Calculated properties

According to LDA, neutral V_Te (site 1 of 3) in W4S5Te3 (space group No. 6) (24-atom cell, μi = μi(pure element)) (remark: doubtful: it includes the strain energy of another functional's geometry) has a ΔEf of 2.33 eV.

At the LDA level, neutral N_i in Al-Cu compound Al2Cu (space group No. 164) (27-atom supercell, Cu-rich conditions) (remark: doubtful: it includes the strain energy of another functional's geometry) shows a ΔEf of -0.42 eV.

According to LDA, a neutral Co vacancy (next to 3 Co, 6 Ge and 2 Ni) in NiCo2Ge2 (space group P3m1) (30-atom cell, from the pure elements) has a ΔEf of 0.97 eV.

At the MACE-MPA-0 (machine-learned potential) level, neutral Li_i in hafnium germanate (space group No. 65) (24-atom cell, μi = μi(pure element)) shows a ΔEf of -0.96 eV.

At the PBEsol level, neutral Ti_Hf in hafnium zirconium titanium nitride (HfZrTiN3) (space group No. 156) (24-atom cell, μi = μi(pure element)) shows a ΔEf of 0.10 eV.

At the PW91 level, neutral As_In in InAlPAs (space group No. 160) (28-atom cell, μi = μi(pure element)) (remark: doubtful: it includes the strain energy of another functional's geometry) shows a ΔEf of 1.65 eV.

At the PBEsol level, neutral O_i in icosahedral boron arsenide (B6As) (56-atom supercell, As-rich conditions) shows a ΔEf of -1.45 eV.

According to PBE+D3(BJ), neutral Te_Se (next to 1 Bi and 2 Sb) in Bi3Sb3Se4Te5 (space group No. 1) (30-atom cell, μi = μi(pure element)) has a ΔEf of 0.20 eV.

At the PET-MAD-S 1.6 (machine-learned potential) level, neutral V_Si (next to 2 C) in CSi3 (space group No. 115) (32-atom supercell, Si-rich conditions) shows a ΔEf of 0.70 eV.

According to MACE-MPA-0 (machine-learned potential), a neutral O vacancy in α-quartz SiO2 (space group P3121) (27-atom cell, Si-rich) has a ΔEf of 1.54 eV.

At the PBE level, neutral V_O in rutile-type ruthenium dioxide (24-atom supercell, O-rich conditions) (remark: doubtful: it includes the strain energy of another functional's geometry) shows a ΔEf of 3.44 eV.

At the revPBE level, neutral Hf_Zr in HfZrCN (space group No. 160) (28-atom cell, μi = μi(pure element)) (remark: doubtful: it includes the strain energy of another functional's geometry) shows a ΔEf of -0.05 eV.

At the AM05 level, neutral V_Ni in nisbite (nickel diantimonide) (24-atom supercell, Ni-rich conditions) (remark: doubtful: it includes the strain energy of another functional's geometry) shows a ΔEf of 1.62 eV.

At the PBE level, neutral V_Cd in CdZnSSe (space group No. 160) (28-atom cell, μi = μi(pure element)) (remark: doubtful: it includes the strain energy of another functional's geometry) shows a ΔEf of 3.22 eV.

At the PBEsol level, neutral Fe_Mn in Mn-Pt-Fe compound MnPtFe6 (space group No. 123) (32-atom cell, μi = μi(pure element)) (remark: doubtful) shows a ΔEf of 0.27 eV.

According to PBE, neutral V_Y in yttrium scandium nitride (YSc2N3) (space group No. 12) (24-atom cell, μi = μi(pure element)) has a ΔEf of 8.89 eV.

At the PBEsol level, neutral V_Be in beryllium selenide (space group No. 186) (36-atom supercell at -3% equibiaxial strain parallel to (0001), Se-rich growth conditions) shows a ΔEf of 1.56 eV.

At the PBE+D3(BJ) level, neutral Ta_Mo in TaMoS2Se2 (space group No. 156) (24-atom cell, μi = μi(pure element)) shows a ΔEf of -0.52 eV.

According to PBE, neutral Ge_Te in α-germanium telluride (32-atom supercell, Te-rich conditions) has a ΔEf of 1.82 eV.

According to SevenNet-l3i5 (machine-learned potential), neutral V_C (2-fold site) in rhombohedral boron carbide (60-atom supercell, C-rich conditions) has a ΔEf of 0.89 eV.

At the PET-OMAD-S (machine-learned potential) level, neutral V_Hf (site 1 of 2) in hafnium zirconium molybdenum nitride (HfZrMoN3) (space group No. 156) (48-atom cell, μi = μi(pure element)) shows a ΔEf of 2.94 eV.

At the LDA level, neutral V_Cd (4-fold site) in cesium cadmium arsenide (CsCd4As3) (space group No. 166) (32-atom cell, μi = μi(pure element)) (remark: doubtful: it includes the strain energy of another functional's geometry) shows a ΔEf of 1.17 eV.

According to r²SCAN+SOC, neutral V_Zr in magnesium lead zirconium sulfide (MgPbZr2S6) (space group No. 6) (30-atom cell, μi = μi(pure element)) (remark: doubtful: it includes the strain energy of another functional's geometry) has a ΔEf of 5.18 eV.

According to PBEsol, neutral Te_In in indium gallium telluride (In2GaTe3) (space group No. 164) (24-atom cell, μi = μi(pure element)) has a ΔEf of 0.90 eV.